Computed values

## tetragonal ruthenium cobalt silicide (RuCoSi2) in P4/mmm, Ga_Si defect, 1/16 substitution
PBEsol results
density of states within about 0.4 eV of the Fermi level: 0.457 states/eV per atom